First-principles data

formula	case	functional	remark	result
an extra F atom in amorphous TaC	in one cell, at the most stable site, with nearby atoms Ta 2.12, Ta 2.15, Ta 2.63 Å away, without zero-point energy	RPBE on rescaled r2SCAN geometries	not checked against measurements; the glass itself settled at a site, which makes this unsure; a most stable site has a host atom moved to another place, and a lower one may have been missed; a learned potential made the glass	solution energy at the most stable site (per atom, from F2 gas) -3.83 eV
additional F atom in a-W2C	most favorable site in a single supercell, 2.22, 2.22, 2.31 and 2.49 Å from nearby W atoms, zero-point energy not included	RPBE on rescaled r2SCAN geometries	not checked against measurements; the glass itself settled at a site, which makes this unsure; a most stable site has a host atom moved to another place, and a lower one may have been missed; the search's rougher settings may have chosen the wrong site or path; a learned potential made the glass	solution energy at the most stable site (per atom, from F2 gas) -1.63 eV
additional C atom in a-Ta2N	in one cell, at the most stable site, with nearby atoms Ta 2.18, Ta 2.21, Ta 2.29, Ta 2.41, Ta 2.43, Ta 2.53, Ta 2.73 Å away, without zero-point energy	DFT-r2SCAN	not checked against measurements; a most stable site has a host atom moved to another place, and a lower one may have been missed; a learned potential made the glass	solution energy at the most stable site (per atom, from diamond) -1.36 eV